Simulation summary

[HSE] monoclinic S3 Sb1 Y1 in P21/m: calculated band gap Eg = 1.62 eV
[r²SCAN] monoclinic In1 O4 Sb1 in P21/c, NSP calculation: calculated band gap Eg = 1.68 eV